Simulation summary

crystal, space group, case, method, remark, principal ⁶⁷Zn hyperfine value (smallest in size) [MHz], principal ⁶⁷Zn hyperfine value (middle in size) [MHz], principal ⁶⁷Zn hyperfine value (largest in size) [MHz]
wurtzite ZnO, P63mc, "Pd on Zn's site, charge +2, spin 1, about C3v symmetry, nucleus: Zn with 4 O at 1.94 to 2.01 Å, 3.37 Å from the atom with the most spin, mean of 6 alike", HSE06, the isotropic part lacks core polarization, -2.08, -3.61, -4.83